Calculated properties

compound & symmetry & theory & electrons per atom (filled shells, La 5d) & band centre from the Fermi level (filled shells, La 5d) [eV] & electrons per atom (filled shells, La 4f) & band centre from the Fermi level (filled shells, La 4f) [eV] & electrons per atom (filled shells, Rh 4d) & band centre from the Fermi level (filled shells, Rh 4d) [eV] \\
\hline
tetragonal LaMg$_4$Rh$_2$ & P4$_2$/mnm, tetragonal & r²SCAN & 2.4 & -2.30 & 0.2 & -1.65 & 8.8 & -2.19 \\